Relaxed structures from a DFT study of a Ga vacancy near the interface of HfO2 on GaAs(110)

They can include metastable forms and reference structures, such as a clean host or a free molecule. Learned potentials proposed many of the starting structures, and made any amorphous part.

A periodic cell (As96Ga95H8Hf78O156, net moment 1 μB), relaxed in HSE06:
433
Lattice="11.3358 12.0234 0 -11.3358 12.0234 0 -0.0142 0.5917 27.5038" pbc="T T T"
As -4.279 12.123 0.003
As 7.058 12.141 0.002
Ga -3.128 14.287 0.107
Ga 8.229 14.294 0.142
As -10.07 12.119 0.309
As 1.252 12.132 0.31
As -4.44 16.393 0.287
As 6.94 16.409 0.318
Ga -8.511 14.077 0.449
Ga 2.85 14.07 0.448
As 1.346 16.062 0.442
As 1.302 4.043 0.453
Ga -2.64 10.359 0.489
Ga 8.698 10.372 0.479
Ga -8.65 10.146 0.582
Ga 2.638 10.145 0.593
Ga -2.831 18.182 0.628
As -3.956 8.28 0.701
As 7.336 8.315 0.651
As 1.304 20.099 0.721
Ga 2.616 6.019 0.811
Ga -2.772 6.135 0.812
As 1.266 8.066 0.773
Ga 2.648 18.051 0.804
As -1.512 2.188 2.211
Ga -5.469 12.19 2.207
Ga 5.854 12.21 2.201
As -1.52 14.197 2.189
Ga 0.02 0.238 2.4
As -6.993 10.217 2.387
As 4.309 10.239 2.374
Ga 0.007 12.242 2.398
As -7.019 14.128 2.417
As 4.327 14.156 2.423
Ga -5.679 16.194 2.417
Ga 5.702 16.216 2.441
Ga -0.031 4.117 2.502
As 4.312 6.214 2.513
Ga 5.704 8.238 2.507
Ga -0.022 16.106 2.455
As 4.336 18.231 2.516
Ga -5.581 8.211 2.557
As -1.373 10.233 2.568
As -1.377 18.159 2.557
As -1.369 22.274 2.552
Ga -0.078 20.223 2.7
Ga -0.131 8.149 2.759
As -1.442 6.102 2.893
As 7.087 12.185 4.344
Ga -2.813 14.171 4.3
Ga 8.507 14.177 4.316
As 1.484 4.138 4.42
Ga -8.47 10.249 4.39
Ga 2.901 10.292 4.42
As -9.903 12.245 4.42
As -4.228 12.171 4.365
As 1.437 12.256 4.41
Ga -8.395 14.175 4.446
Ga 2.923 14.197 4.43
As -4.248 16.166 4.416
As 1.468 16.186 4.405
Ga 2.86 6.163 4.51
As 7.118 8.192 4.492
Ga -2.83 10.169 4.519
Ga 8.508 10.218 4.505
As 7.097 16.175 4.47
Ga -2.853 18.171 4.503
Ga 2.868 18.215 4.496
As -4.174 8.129 4.564
As 1.486 8.248 4.594
As 1.475 20.236 4.551
Ga -2.796 6.068 5.16
As -1.402 2.198 6.325
Ga -0.067 4.294 6.335
As -1.403 14.202 6.336
Ga 0.023 0.204 6.447
As -7.108 10.233 6.423
As 4.293 10.22 6.424
Ga -5.638 12.192 6.37
Ga 5.712 12.211 6.368
Ga 5.649 16.142 6.438
Ga -5.637 16.185 6.443
Ga 0.037 16.198 6.396
As 4.304 6.183 6.481
As -0.035 8.037 6.525
Ga 5.695 8.201 6.475
Ga -5.684 8.252 6.464
As -1.302 10.193 6.493
Ga 0.072 12.244 6.452
As -7.046 14.189 6.474
As 4.241 14.164 6.473
As -1.391 18.203 6.463
As 4.295 18.21 6.484
Ga 0.022 20.22 6.527
As -1.382 22.228 6.485
Ga -2.855 6.16 7.911
As 1.429 4.203 8.316
As -4.191 12.171 8.347
Ga 8.516 14.207 8.33
As -4.234 8.187 8.424
Ga -8.509 10.23 8.445
Ga 2.878 10.281 8.421
As 7.123 12.185 8.365
Ga -2.812 14.204 8.354
As 1.461 16.227 8.384
As 7.083 16.192 8.41
Ga 2.862 6.171 8.461
As 1.488 8.245 8.452
As 7.109 8.206 8.472
Ga -2.779 10.153 8.496
Ga 8.554 10.192 8.498
As -9.932 12.221 8.486
As 1.414 12.231 8.505
Ga -8.498 14.206 8.451
Ga 2.847 14.208 8.483
As -4.236 16.203 8.451
Ga -2.816 18.209 8.46
Ga 2.876 18.227 8.483
As 1.449 20.217 8.511
As -1.463 6.177 10.124
As -1.356 2.22 10.31
Ga 0.049 4.237 10.304
Ga -5.647 12.188 10.325
Ga 5.681 12.198 10.337
As -1.357 14.239 10.335
Ga -5.671 8.235 10.423
Ga 5.653 8.241 10.446
Ga -5.714 16.208 10.431
Ga 0.069 16.235 10.371
Ga 5.646 16.218 10.419
As 4.248 6.226 10.498
Ga 0.007 8.114 10.45
As -7.126 10.222 10.454
As -1.336 10.164 10.5
As 4.2 10.224 10.467
Ga -11.316 12.225 10.54
As -7.093 14.182 10.464
As 4.253 14.192 10.479
As -1.401 18.207 10.457
As 4.268 18.241 10.51
Ga 0.059 20.176 10.532
As -1.335 22.194 10.51
Ga 0.017 12.216 10.553
Ga -2.922 6.224 12.174
As -4.048 12.194 12.196
As 7.283 12.191 12.203
Ga -2.845 14.317 12.249
Ga 8.501 14.31 12.225
As 1.504 4.186 12.287
As 1.533 16.203 12.331
As -4.295 8.228 12.417
As -4.32 16.232 12.437
As 7.049 16.235 12.406
Ga -2.953 18.246 12.36
As 1.422 8.108 12.504
As 7.02 8.238 12.456
Ga -2.764 10.125 12.49
Ga 8.572 10.126 12.496
Ga -8.584 10.215 12.49
Ga 2.716 10.204 12.478
Ga 2.953 6.15 12.621
As -9.967 12.236 12.635
As 1.366 12.241 12.641
Ga -8.435 14.167 12.559
Ga 2.919 14.163 12.579
Ga 2.983 18.178 12.643
As 1.462 20.146 12.57
Ga -5.652 12.11 13.924
Ga 5.675 12.103 13.927
Ga -0.018 4.508 14.118
As -1.32 2.347 14.18
As -1.318 14.376 14.197
Ga -0.001 16.533 14.152
As -1.693 6.245 14.298
Ga -0.178 8.187 14.384
As -7.155 10.231 14.401
As 4.142 10.238 14.395
As -1.664 18.273 14.408
Ga -0.151 20.228 14.422
Ga -5.666 8.238 14.483
Ga 5.626 8.251 14.502
As -6.998 14.09 14.547
Ga -5.658 16.193 14.529
Ga 5.715 16.198 14.506
Ga -0.214 12.24 14.627
Ga 11.128 12.244 14.621
As 4.361 14.098 14.554
As 4.265 6.193 14.732
As -1.539 10.198 14.671
As 4.309 18.211 14.744
As -1.535 22.227 14.678
H -2.36 14.435 15.294
H 8.969 14.434 15.273
O 1.118 5.052 15.43
O 1.154 17.091 15.442
O -4.859 11.709 15.6
O 6.454 11.68 15.606
H -4.694 8.459 15.692
H 6.58 8.459 15.726
O -4.333 16.165 15.965
O 7.023 16.162 15.954
O 0.384 8.014 16.29
O 0.398 20.054 16.32
O 0.081 0.751 16.51
O 0.079 12.765 16.513
Hf 4.365 11.946 16.613
Hf -6.967 11.954 16.611
Hf -3.004 5.633 16.708
Hf -3.02 17.649 16.735
Hf 1.57 6.264 16.803
Hf 1.566 18.294 16.835
O -2.668 7.88 17.196
O -2.685 19.933 17.215
O -2.26 3.84 17.285
Hf -1.1 9.064 17.327
O -2.288 15.85 17.31
Hf -1.107 21.104 17.33
O -4.796 6.299 17.433
Hf -4.107 11.622 17.385
Hf 7.224 11.632 17.388
O -4.814 18.339 17.441
O -8.602 10.781 17.48
O 2.729 10.775 17.483
O -8.257 13.242 17.465
O -5.482 13.23 17.475
O 3.079 13.236 17.466
O 5.859 13.24 17.463
Hf -0.947 2.348 17.637
O 3.235 7.506 17.637
Hf -0.954 14.367 17.649
Hf -4.418 14.902 17.628
Hf 6.922 14.911 17.623
O 3.242 19.528 17.63
O 2.896 4.93 17.69
O -2.806 13.344 17.695
O 8.528 13.356 17.691
O 2.893 16.959 17.715
O -5.97 10.529 17.762
O 5.36 10.536 17.78
O -2.364 10.657 17.806
O 8.969 10.674 17.814
O -6.244 15.822 17.874
O 5.092 15.821 17.86
Hf 4.632 5.957 18.021
Hf 4.642 17.977 18.013
O 0.261 5.575 18.061
Hf -10.039 12.223 18.058
Hf 1.296 12.218 18.061
O 0.241 17.586 18.066
O 1.078 2.484 18.209
O 1.078 14.5 18.209
Hf -8.134 15.066 18.389
Hf 3.207 15.062 18.39
Hf -7.633 9.317 18.469
Hf 3.696 9.317 18.484
O -2.61 5.951 18.729
O 0.048 10.432 18.683
O -2.62 17.992 18.736
O 0.053 22.47 18.676
Hf -3.908 7.561 18.928
Hf -3.918 19.605 18.929
O -0.523 0.962 19.128
O -0.723 7.953 19.065
O -0.52 12.972 19.129
O -0.709 19.987 19.059
O -6.053 7.749 19.228
O 5.271 7.771 19.238
O -4.073 11.791 19.49
O 7.254 11.802 19.491
Hf -0.787 5.937 19.643
Hf -2.001 11.701 19.594
Hf 9.329 11.719 19.597
Hf -0.794 17.98 19.648
O -0.92 3.487 19.677
O -4.185 15.251 19.667
O 7.157 15.259 19.666
O -0.923 15.492 19.675
O 2.146 9.094 19.875
O -3.664 9.274 19.865
O 7.67 9.285 19.883
O 2.151 21.12 19.86
O -9.402 12.723 19.986
O 1.936 12.719 19.989
O -6.434 17.273 19.993
O 4.916 17.259 19.99
O 2.242 3.776 20.053
O -7.004 14.187 20.05
O 4.339 14.181 20.051
O 2.248 15.784 20.055
O -7.119 10.355 20.211
O 4.203 10.373 20.225
Hf 0.716 2.43 20.437
Hf 0.153 9.162 20.383
Hf 0.717 14.446 20.438
Hf 0.16 21.204 20.373
Hf -5.053 10.483 20.651
Hf 6.276 10.495 20.655
O -4.084 6.823 20.831
O -4.094 18.851 20.828
Hf -2.56 3.409 20.939
Hf -2.562 15.421 20.931
O -2.391 13.279 20.976
O 8.938 13.289 20.976
Hf -5.815 15.494 20.974
Hf 5.528 15.485 20.98
O 0.66 6.395 21.056
O -1.219 10.603 21.09
O 0.666 18.402 21.053
O -1.216 22.641 21.085
O -1.93 5.3 21.24
Hf -7.847 12.631 21.248
O -1.941 17.316 21.225
Hf 5.254 6.822 21.26
Hf 3.491 12.625 21.252
Hf 5.263 18.83 21.261
O 3.291 19.096 21.446
O 3.284 7.08 21.465
Hf 2.257 5.177 21.576
O -5.916 12.111 21.607
O 5.423 12.118 21.621
Hf 2.267 17.19 21.569
O -1.29 8.054 21.708
Hf -8.213 9.168 21.737
O -1.28 20.083 21.681
Hf 3.112 9.175 21.753
O -6.049 8.829 21.882
O 5.278 8.841 21.892
O 0.158 1.299 22.086
O 0.893 3.703 22.121
O 0.165 13.314 22.089
O 0.901 15.717 22.121
O -4.122 16.359 22.12
O 7.221 16.363 22.131
O 1.131 8.926 22.243
O 1.141 20.945 22.225
O -3.812 10.848 22.345
O 7.526 10.857 22.348
O -7.237 16.305 22.254
O 4.108 16.303 22.255
Hf -3.161 6.266 22.595
O -8.28 11.067 22.557
O 3.058 11.071 22.575
O -8.45 13.898 22.594
O 2.895 13.894 22.603
Hf -3.168 18.284 22.581
O -5.417 14.345 22.713
O 5.929 14.348 22.727
Hf -2.141 21.606 22.743
Hf -2.143 9.582 22.761
O -2.022 2.991 22.859
Hf -1.665 12.929 22.872
Hf 9.665 12.926 22.869
O -2.025 15.017 22.856
Hf 0.187 7.255 23.083
Hf 0.198 19.275 23.061
O -5.462 6.513 23.189
O -5.466 18.539 23.181
O -3.598 8.272 23.345
O -3.594 20.295 23.337
O 1.767 5.905 23.396
Hf -5.084 12.277 23.401
Hf 6.257 12.28 23.415
O 1.78 17.924 23.385
O -1.354 18.087 23.617
Hf 0.943 2.418 23.748
O -1.357 6.068 23.652
Hf 0.961 14.432 23.748
O -1.307 11.151 23.806
O -1.307 23.172 23.799
Hf -5.537 8.654 23.917
Hf 5.806 8.654 23.919
O -7.807 8.845 23.947
O 3.521 8.855 23.966
O -3.43 13.164 24.04
Hf -7.121 15.067 23.97
Hf 4.231 15.068 23.978
Hf -3.745 15.208 24.012
Hf 7.608 15.213 24.033
O 7.911 13.166 24.052
O -1.096 8.604 24.214
O -1.081 20.627 24.182
O -5.802 10.61 24.3
O 5.54 10.607 24.314
O -3.526 5.332 24.5
O -6.751 12.977 24.484
O 4.591 12.975 24.497
O -3.53 17.346 24.478
O -0.621 1.447 24.614
Hf -7.923 11.376 24.553
Hf 3.423 11.371 24.57
O -0.611 13.471 24.615
O -9.62 12.435 24.665
O 1.72 12.421 24.678
O 2.413 3.225 24.838
O 3.997 5.045 24.799
O 2.426 15.246 24.842
O 4.012 17.065 24.8
O 0.17 4.242 24.919
O 0.183 16.261 24.904
O -5.422 15.564 25.014
O 5.926 15.567 25.03
O 0.87 7.28 25.19
Hf -5.526 17.707 25.196
Hf 5.821 17.714 25.211
O 0.884 19.307 25.167
Hf 2.019 5.254 25.303
Hf 2.032 17.278 25.291
O 0.957 21.898 25.338
Hf -1.525 5.11 25.423
O 0.945 9.864 25.373
Hf -0.034 11.666 25.409
Hf -1.524 17.117 25.373
Hf -0.03 23.694 25.401
O -5.644 7.631 25.568
O 5.687 7.622 25.562
Hf 2.539 8.54 25.688
Hf 2.548 20.565 25.675
O -2.516 3.387 25.804
O -2.527 15.403 25.788
Hf -0.617 8.566 26.12
Hf -0.6 20.598 26.085
O -7.918 10.316 26.31
O 3.401 10.31 26.335
O 3.099 6.774 26.438
O 3.112 18.796 26.422
O -1.331 10.432 26.612
O -1.598 18.807 26.567
O -1.326 22.452 26.6
O -1.572 6.773 26.672
H 3.89 14.623 26.79
H -7.468 14.677 26.793
H -4.848 8.724 27
H 6.422 8.854 26.96

A periodic cell (As96Ga95H8Hf78O156, charge -1, net moment 2 μB), relaxed in HSE06:
433
Lattice="11.3358 12.0234 0 -11.3358 12.0234 0 -0.0142 0.5917 27.5038" pbc="T T T"
As -4.28 12.138 0.007
As 7.059 12.148 -0.002
Ga -3.128 14.299 0.122
Ga 8.226 14.301 0.131
As -10.087 12.134 0.305
As 1.249 12.129 0.309
As -4.444 16.403 0.293
As 6.919 16.409 0.295
As 1.317 4.05 0.44
Ga -8.508 14.084 0.439
Ga 2.835 14.067 0.438
As 1.326 16.063 0.434
Ga -2.631 10.373 0.499
Ga 8.697 10.38 0.482
Ga -8.674 10.16 0.577
Ga 2.663 10.15 0.582
Ga -2.833 18.191 0.632
Ga -2.806 6.173 0.67
As -3.994 8.319 0.66
As 7.341 8.322 0.651
As 1.293 20.104 0.719
Ga 2.625 6.038 0.806
As 1.279 8.087 0.751
Ga 2.63 18.049 0.801
As -1.514 2.194 2.203
Ga -5.494 12.219 2.201
Ga 5.848 12.212 2.196
As -1.519 14.201 2.19
Ga 0.016 0.243 2.406
As -7.025 10.246 2.375
As 4.315 10.251 2.369
Ga 0.016 12.245 2.414
As -7.046 14.154 2.426
As 4.308 14.152 2.413
Ga -5.7 16.219 2.423
Ga 5.676 16.206 2.423
Ga -0.026 4.116 2.486
As 4.292 6.229 2.532
Ga -5.627 8.243 2.517
Ga 5.69 8.243 2.497
Ga -0.028 16.111 2.462
As 4.323 18.237 2.502
As -1.369 6.167 2.606
As -1.353 10.229 2.558
As -1.383 18.165 2.563
As -1.373 22.281 2.556
Ga -0.085 20.229 2.704
Ga -0.002 8.202 2.844
As -4.252 12.192 4.348
As 7.084 12.202 4.344
Ga -2.823 14.182 4.296
Ga 8.514 14.193 4.314
As 1.453 4.203 4.438
Ga 2.828 10.148 4.373
Ga -8.47 10.258 4.404
As 1.459 12.223 4.411
As -9.905 12.258 4.429
Ga 2.92 14.178 4.437
As -4.259 16.175 4.416
As 1.47 16.18 4.405
As 7.095 16.193 4.427
Ga 2.771 6.31 4.507
As -4.217 8.175 4.499
As 7.1 8.201 4.494
Ga -2.832 10.2 4.493
Ga 8.493 10.224 4.506
Ga -8.439 14.227 4.453
Ga -2.868 18.184 4.505
Ga 2.861 18.214 4.489
Ga -2.786 6.147 4.62
As 1.473 20.241 4.553
As 1.343 8.278 4.857
As -1.404 2.217 6.338
As -1.405 14.195 6.326
Ga 0.011 0.216 6.45
Ga -0.061 4.3 6.394
As -7.082 10.21 6.428
As 4.258 10.217 6.394
Ga -5.648 12.197 6.366
Ga 0.037 12.189 6.421
Ga 5.691 12.195 6.363
Ga -5.66 16.2 6.438
Ga 0.03 16.194 6.391
Ga 5.69 16.187 6.442
As 4.276 6.187 6.465
As -1.259 6.437 6.491
Ga -5.65 8.211 6.474
Ga 5.663 8.208 6.478
As -1.376 10.182 6.467
As -7.062 14.195 6.473
As 4.275 14.192 6.468
As -1.397 18.204 6.462
As 4.287 18.21 6.484
Ga 0.015 20.223 6.526
As -1.388 22.236 6.485
As -4.199 12.163 8.344
Ga -2.816 14.196 8.341
Ga 8.51 14.209 8.343
As 1.438 4.188 8.358
Ga -2.775 6.153 8.356
Ga -8.502 10.217 8.442
Ga 2.83 10.21 8.39
As 7.115 12.184 8.36
As -4.244 16.197 8.443
As 1.46 16.211 8.379
Ga 2.858 6.177 8.463
As -4.233 8.167 8.472
As 1.45 8.178 8.461
As 7.1 8.203 8.467
Ga -2.774 10.133 8.488
Ga 8.544 10.189 8.497
As -9.93 12.208 8.486
As 1.408 12.204 8.474
Ga -8.503 14.199 8.463
Ga 2.846 14.185 8.462
As 7.088 16.202 8.451
Ga -2.826 18.207 8.457
Ga 2.872 18.214 8.491
As 1.448 20.208 8.509
As -1.36 2.211 10.326
Ga -5.65 12.179 10.327
Ga 5.665 12.182 10.326
As -1.358 14.225 10.325
Ga 0.067 4.211 10.358
As -1.425 6.164 10.426
Ga -5.68 8.229 10.444
Ga 5.645 8.232 10.443
As 4.181 10.205 10.448
Ga -5.711 16.196 10.43
Ga 0.065 16.221 10.364
Ga 5.632 16.196 10.434
As 4.253 6.211 10.51
Ga 0.043 8.12 10.479
As -1.336 10.15 10.503
As -7.133 10.215 10.466
Ga 0.022 12.199 10.528
As -7.092 14.171 10.472
As 4.236 14.176 10.481
As -1.403 18.197 10.451
As 4.262 18.229 10.522
Ga 0.055 20.168 10.528
As -1.338 22.186 10.509
Ga 0.019 24.238 10.539
As -4.049 12.18 12.197
As 7.275 12.181 12.194
Ga -2.841 14.301 12.241
Ga 8.492 14.301 12.239
As 1.528 4.167 12.327
Ga -2.944 6.21 12.344
As 1.524 16.191 12.332
As -4.312 16.218 12.435
As 7.025 16.216 12.44
Ga -2.953 18.237 12.353
As 1.446 8.108 12.544
As -4.311 8.225 12.455
As 7.019 8.23 12.452
Ga -2.76 10.111 12.492
Ga 8.569 10.12 12.493
Ga -8.593 10.211 12.492
Ga 2.73 10.201 12.48
Ga 2.969 6.144 12.64
As -9.97 12.231 12.639
As 1.359 12.227 12.634
Ga 2.906 14.146 12.578
Ga -8.421 14.151 12.577
Ga 2.973 18.166 12.647
As 1.456 20.138 12.57
Ga -5.648 12.097 13.929
Ga 5.678 12.098 13.927
Ga -0.004 4.496 14.149
As -1.323 2.339 14.195
As -1.322 14.363 14.197
Ga -0.009 16.521 14.152
As -1.665 6.238 14.403
Ga -0.156 8.192 14.412
As -7.173 10.235 14.409
As 4.152 10.233 14.401
As -1.667 18.267 14.404
Ga -0.155 20.222 14.419
Ga -5.688 8.245 14.508
Ga 5.641 8.248 14.506
Ga -5.643 16.184 14.528
Ga 5.694 16.181 14.529
Ga -0.21 12.231 14.625
Ga 11.128 12.236 14.625
As -6.982 14.08 14.558
As 4.346 14.08 14.56
As 4.29 6.184 14.749
As -1.538 10.193 14.679
As -1.539 22.221 14.678
As 4.293 18.205 14.754
H -2.369 14.42 15.29
H 8.972 14.42 15.292
O 1.145 5.044 15.448
O 1.142 17.073 15.447
O -4.854 11.693 15.603
O 6.471 11.686 15.601
H -4.735 8.464 15.731
H 6.597 8.467 15.727
O -4.322 16.157 15.967
O 7.015 16.153 15.968
O 0.4 8.022 16.315
O 0.4 20.047 16.317
O 0.082 0.742 16.515
O 0.081 12.764 16.514
Hf 4.364 11.947 16.61
Hf -6.967 11.951 16.614
Hf -3.01 5.618 16.734
Hf -3.012 17.645 16.734
Hf 1.569 6.263 16.823
Hf 1.569 18.287 16.826
O -2.676 7.898 17.215
O -2.679 19.925 17.215
O -2.277 3.822 17.309
Hf -1.101 9.072 17.33
O -2.276 15.849 17.308
Hf -1.102 21.099 17.329
O -4.803 6.305 17.439
Hf -4.108 11.618 17.39
Hf 7.222 11.616 17.387
O -4.805 18.332 17.439
O -8.6 10.777 17.483
O 2.732 10.775 17.482
O -8.256 13.238 17.468
O -5.477 13.228 17.472
O 3.08 13.234 17.469
O 5.858 13.227 17.467
Hf -0.947 2.339 17.646
O 3.238 7.503 17.636
Hf -0.949 14.363 17.646
Hf -4.414 14.899 17.629
Hf 6.922 14.898 17.631
O 3.239 19.526 17.635
O 2.895 4.932 17.71
O -2.805 13.344 17.7
O 8.531 13.34 17.705
O 2.895 16.954 17.711
O -5.968 10.528 17.77
O 5.364 10.526 17.769
O -2.361 10.665 17.816
O 8.97 10.665 17.817
O -6.243 15.818 17.867
O 5.093 15.816 17.867
Hf 4.637 5.955 18.015
Hf 4.638 17.977 18.015
O 0.25 5.566 18.066
Hf -10.037 12.216 18.061
Hf 1.297 12.215 18.062
O 0.25 17.589 18.068
O 1.079 2.479 18.211
O 1.079 14.502 18.209
Hf -8.13 15.062 18.391
Hf 3.207 15.06 18.39
Hf -7.632 9.314 18.475
Hf 3.7 9.314 18.478
O -2.614 5.958 18.739
O 0.058 10.437 18.679
O -2.616 17.986 18.738
O 0.06 22.462 18.671
Hf -3.913 7.572 18.928
Hf -3.915 19.599 18.928
O -0.519 0.953 19.133
O -0.713 7.957 19.064
O -0.52 12.975 19.131
O -0.71 19.984 19.061
O -6.058 7.759 19.232
O 5.275 7.763 19.233
O -4.079 11.797 19.494
O 7.25 11.797 19.491
Hf -0.788 5.949 19.649
Hf -2.007 11.713 19.599
Hf 9.322 11.72 19.595
Hf -0.79 17.976 19.649
O -0.919 3.478 19.68
O -4.181 15.253 19.667
O 7.155 15.253 19.669
O -0.92 15.499 19.679
O 2.151 9.094 19.869
O -3.665 9.281 19.873
O 7.67 9.282 19.879
O 2.152 21.119 19.865
O -9.399 12.719 19.988
O 1.936 12.719 19.988
O -6.997 14.182 20.049
O 4.34 14.181 20.05
O -6.424 17.267 19.989
O 4.913 17.264 19.991
O 2.248 3.767 20.056
O 2.25 15.787 20.055
O -7.122 10.363 20.216
O 4.21 10.368 20.218
Hf 0.718 2.427 20.439
Hf 0.159 9.172 20.379
Hf 0.718 14.449 20.437
Hf 0.16 21.202 20.373
Hf -5.055 10.487 20.656
Hf 6.278 10.489 20.657
O -4.087 6.828 20.83
O -4.09 18.85 20.828
Hf -2.56 3.408 20.936
Hf -2.56 15.428 20.934
O -2.395 13.286 20.979
O 8.937 13.288 20.976
Hf -5.81 15.491 20.976
Hf 5.527 15.489 20.979
O 0.666 6.391 21.053
O -1.216 10.611 21.087
O 0.667 18.408 21.053
O -1.217 22.64 21.08
O -1.934 5.299 21.233
Hf -7.845 12.63 21.25
Hf 3.491 12.627 21.249
O -1.937 17.321 21.23
Hf 5.258 6.814 21.259
Hf 5.261 18.835 21.261
O 3.288 7.077 21.456
O 3.29 19.099 21.451
Hf 2.261 5.174 21.574
O -5.915 12.113 21.616
O 5.421 12.115 21.619
Hf 2.266 17.193 21.571
O -1.282 8.059 21.694
Hf -8.214 9.171 21.743
Hf 3.119 9.173 21.748
O -1.28 20.084 21.683
O -6.05 8.834 21.885
O 5.283 8.836 21.886
O 0.162 1.298 22.087
O 0.895 3.702 22.119
O 0.163 13.319 22.087
O 0.9 15.722 22.119
O -4.12 16.361 22.121
O 7.218 16.363 22.124
O 1.138 8.927 22.234
O 1.139 20.949 22.228
O -3.81 10.853 22.347
O 7.528 10.858 22.344
O -7.231 16.306 22.252
O 4.106 16.306 22.254
Hf -3.164 6.268 22.589
O -8.282 11.07 22.56
O 3.054 11.07 22.563
O -8.446 13.9 22.594
O 2.894 13.898 22.596
Hf -3.168 18.289 22.586
O -5.412 14.346 22.716
O 5.926 14.347 22.719
Hf -2.14 21.608 22.744
Hf -2.137 9.584 22.755
O -2.02 2.995 22.856
Hf -1.666 12.931 22.874
Hf 9.668 12.928 22.869
O -2.023 15.021 22.858
Hf 0.196 7.259 23.077
Hf 0.196 19.279 23.065
O -5.461 6.516 23.183
O -5.463 18.54 23.181
O -3.593 8.275 23.343
O -3.595 20.299 23.335
O 1.774 5.904 23.39
Hf -5.081 12.278 23.408
Hf 6.256 12.281 23.411
O 1.778 17.927 23.386
O -1.352 6.068 23.629
O -1.354 18.09 23.621
Hf 0.948 2.422 23.75
Hf 0.956 14.437 23.747
O -1.307 11.155 23.802
O -1.307 23.175 23.798
Hf -5.534 8.654 23.918
Hf 5.799 8.654 23.918
O -7.808 8.85 23.95
O 3.526 8.854 23.959
O -3.428 13.167 24.045
O 7.911 13.167 24.045
Hf -7.115 15.068 23.971
Hf 4.227 15.067 23.975
Hf -3.739 15.211 24.019
Hf 7.605 15.212 24.025
O -1.078 8.611 24.195
O -1.083 20.631 24.183
O -5.799 10.609 24.303
O 5.541 10.609 24.303
O -3.525 5.33 24.487
O -6.749 12.978 24.486
O 4.59 12.978 24.489
O -3.529 17.35 24.482
O -0.619 1.45 24.612
Hf -7.922 11.378 24.556
Hf 3.416 11.375 24.56
O -0.615 13.476 24.613
O -9.617 12.438 24.668
O 1.72 12.437 24.666
O 2.42 3.226 24.838
O 4.005 5.043 24.794
O 2.423 15.25 24.836
O 4.01 17.067 24.799
O 0.18 4.239 24.902
O 0.182 16.262 24.898
O -5.418 15.564 25.018
O 5.924 15.565 25.02
O 0.883 7.288 25.178
Hf -5.522 17.708 25.205
Hf 5.82 17.709 25.209
O 0.88 19.311 25.167
Hf 2.029 5.259 25.3
Hf 2.03 17.28 25.293
O 0.954 21.901 25.336
Hf -1.52 5.103 25.391
O 0.956 9.879 25.352
Hf -0.029 11.676 25.41
Hf -1.521 17.12 25.38
Hf -0.03 23.698 25.403
O -5.65 7.626 25.562
O 5.694 7.625 25.562
Hf 2.545 8.547 25.696
Hf 2.544 20.568 25.678
O -2.518 3.386 25.79
O -2.526 15.409 25.791
Hf -0.604 8.583 26.107
Hf -0.606 20.603 26.088
O -7.924 10.321 26.312
O 3.419 10.324 26.314
O 3.112 6.773 26.424
O 3.105 18.798 26.421
O -1.594 6.794 26.581
O -1.329 10.44 26.6
O -1.598 18.812 26.568
O -1.325 22.459 26.598
H -7.454 14.645 26.792
H 3.88 14.641 26.783
H -4.9 8.858 26.962
H 6.434 8.865 26.955
